Calculations on the P-vacancy pair (P(Si)–V(Si)) in 4H-silicon carbide in P6₃mc (Si_h–Si_k site pair, M(q = -1) = 2 μ_B, M(q = -2) = 1 μ_B) with HISS (remark: this method missed its lab check) yield a (1-/2-) thermodynamic transition level above the valence band edge of 2.66 eV and a (1-/2-) thermodynamic transition level below the conduction band edge of 1.02 eV. Calculations on Zr on Ga's site next to a vacancy of O in β-Ga2O3 in C2/m (on the Ga site with 6 O neighbours at a mean 2.00 Å and the O site with 4 Ga neighbours at a mean 2.01 Å, net spin 1 μB at charge +2 and 0 μB at charge +1, in a metastable form at charge +2 and +1) with DD-r2SCAN (remark: one charge is never the lowest (negative U); the pair isn't bound at some charges) yield a (2+/1+) thermodynamic transition level above the valence band edge of 3.11 eV and a (2+/1+) thermodynamic transition level below the conduction band edge of 2.43 eV. With DFT-HSE06, we obtain for a Pd-on-Ge substitution (Pd(Ge)) in rutile germanium dioxide in P4₂/mnm (total spin moment of 0 μB in the 0 charge state and 1 μB in the -1 charge state) a (0/1-) thermodynamic transition level above the valence band edge of 2.90 eV and a (0/1-) thermodynamic transition level below the conduction band edge of 0.88 eV. Calculations on a Te vacancy (V(Te)) in zinc-blende cadmium telluride in F-43m (total spin moment of 1 μB in the +1 charge state and 0 μB in the 0 charge state) with DFT-HSE06 (remark: one charge is never the lowest (negative U)) yield a (1+/0) thermodynamic transition level above the valence band edge of 0.62 eV and a (1+/0) thermodynamic transition level below the conduction band edge of 0.90 eV. With r2SCAN with HSE06 band edges, we obtain for a Si-on-P substitution (Si(P)) in ordered In₀.₅Al₀.₅P in P-4m2 (remark: not converged with the cell's size; a charge may not be stable; this method missed its lab check) a (1+/0) thermodynamic transition level above the valence band edge of 0.07 eV and a (1+/0) thermodynamic transition level below the conduction band edge of 2.20 eV. With dielectric-dependent range-separated hybrid r2SCAN, we obtain for an adatom of Zr on free-standing monolayer ZrNCl (β) (remark: depends on the cell's size; the same atoms are lower as another defect; such values missed their lab check) a (2+/1+) thermodynamic transition level above the valence band edge of 2.42 eV, a (2+/1+) thermodynamic transition level below the conduction band edge of 1.46 eV and a (+2/+1) charge transition level relative to the vacuum level of -5.55 eV. With DD-RSH-CAM, we obtain for a Fe-on-Ta substitution (Fe(Ta)) in ferroelectric lithium tantalate in R3c (remark: less sure for a partly filled d or f shell; this method missed its lab check) a (1+/0) thermodynamic transition level above the valence band edge of 2.17 eV, a (1+/0) thermodynamic transition level below the conduction band edge of 4.38 eV, a (0/2-) thermodynamic transition level above the valence band edge of 2.22 eV, a (0/2-) thermodynamic transition level below the conduction band edge of 4.32 eV, a (2-/3-) thermodynamic transition level above the valence band edge of 5.39 eV and a (2-/3-) thermodynamic transition level below the conduction band edge of 1.15 eV. With DFT-r2SCAN, we obtain for the Ag-H pair (Ag(Zn)–Hᵢ) in zinc-blende ZnS in F-43m (lowest formation energy configuration for each q) (remark: one charge would lose its carrier to a band; not checked against measurements) a (1+/0) thermodynamic transition level above the valence band edge of -0.09 eV, a shift per unit pressure of the (+1/0) defect level measured from the valence band edge, E_T − E_V of -9 meV/GPa and a pressure coefficient of E_C − ε(+1/0) of 68 meV/GPa.